First-principles data

Compound	Space group	System	Method	Remark	Result
Mg5Zn2O7	I4/mmm	uniaxial strain ∥ [001]: -1.2%	rigid-ion Morse (force field)	-	energy relative to the unstrained structure 1.092 meV/atom; uniaxial stress (+ tensile, − compressive) -3.171 GPa
SnSi2	P3m1	-3.6% biaxial strain in (0001), no Poisson relaxation	DFT (PBE)	doubtful	energy relative to the unstrained structure 33.76 meV/atom
Cu3TeS3Cl	R3m	[1-100]–[11-20] shear strain: +3%	PET-OMat-S (machine-learned potential)	-	energy relative to the unstrained structure 1.419 meV/atom; shear component of the stress tensor 0.723 GPa
cobalt monoxide (CoO)	I-4m2	[110]–[001] shear strain: +3.6%	rigid-ion Morse (force field)	doubtful	energy relative to the unstrained structure 3.001 meV/atom; shear component of the stress tensor 2.227 GPa